Computed values

Rb2Pb2S3 (C2/m) by r2SCAN meta-GGA -> m_e* 0.82 mₑ
CsSnGaCl6 (P312) by r2SCAN meta-GGA -> m_e* 1.45 mₑ
InScO3 (R3c) by GGA-PBEsol -> m_e* 0.39 mₑ
NaGaGeS4 (I-4) by vdW-DF3-opt2 -> m_e* 0.41 mₑ